Simulation summary

| Crystal | Space group | Method | Result |
|---|---|---|---|
| Sr2Ca2BiSbO | I4mm | r2SCAN+rVV10 | me* in the ab plane 0.16 m_0; me*[001] 1.0 m_0 |
| Pd3Pt4Zn | #12 | r2SCAN | density of states at the Fermi level 1.19 per eV per atom |
| HoRhSn | P-62m | r2SCAN | average Ho Bader charge 1.57 e; average Rh Bader charge -1.36 e; average Sn Bader charge -0.20 e |
| AcCoIO6 | P312 | HSE06 | computed VBM–CBM gap 3.0 eV |